First-principles data

AgNiSr$_2$ [P6$_3$/mmc], on the lattice of Sr2NiCu / r²SCAN / compression modulus: 39 GPa
RbMgNaTe2 [I-4m2] / GGA-PBEsol / compression modulus: 17 GPa
ordered GdNi$_4$Sn$_{0.5}$Ge$_{0.5}$ [Immm] / PET-OMat-S (machine-learned potential) / compression modulus: 131 GPa
BaClPPb [R3m] / optB88-vdW / compression modulus: 29 GPa
GaHf$_6$NSc [F$\bar{4}$3m] / PET-OMat-S (machine-learned potential) / compression modulus: 118 GPa
scandium monosilicide [Pnma] / HSE / compression modulus: 110 GPa
Mg2Sn2S3Se [R-3m] / PET-OMAD-S (machine-learned potential) / compression modulus: 62 GPa
ordered Hg$_{0.5}$Cd$_{0.5}$S$_{0.75}$Te$_{0.25}$ [Cm] / SevenNet-l3i5 (machine-learned potential) / compression modulus: 46 GPa
ordered In$_{0.5}$Ga$_{0.25}$Al$_{0.25}$As [P3m1] / GGA-PBEsol / compression modulus: 61 GPa
BiCu$_2$In$_3$ [Fmm2] / PET-OMat-S (machine-learned potential) / compression modulus: 52 GPa
CoIr$_2$Sc [P4/mmm] / SevenNet-l3i5 (machine-learned potential) / compression modulus: 213 GPa
Ge$_6$O$_8$Si [F$\bar{4}$3m] / SevenNet-0 (machine-learned potential) / compression modulus: 35 GPa
Zr4C2PSe [P-6m2], on the lattice of Ti4C2PSe / GGA-PBEsol / compression modulus: 395 GPa
Na$_2$Se$_3$Si [P2$_1$/c] / MACE-MPA-0 (machine-learned potential) / compression modulus: 19 GPa
TaWAl10 [P312] / r²SCAN / compression modulus: 131 GPa
HfTiTa2Si4 [Pmmm] / GGA-PBEsol / compression modulus: 162 GPa